a-SiO2 (4.1 OH/nm²), reaction O-H* + Hf(NMe2)4 → O-Hf(NMe2)3* + HNMe2 (Hf(NMe2)4 = tetrakis(dimethylamido)hafnium) at a full inhibitor layer of (3-aminopropyl)triethoxysilane (bound by APTES + H* → SiC7H18NO2* + C2H6O; 1.4 per nm²), less one molecule per cell,, 1.45 nm² slab cell, gas phase at 10 Pa by transition-state theory on ωB97M-V//r2SCAN+rVV10 (remark: not checked against measurements; one patch of a glass that a learned potential made; the slab has a lower form; with estimated vibrations) => log10 of the rate coefficient for desorption of the gaseous product in s⁻¹ at 250 °C 13.0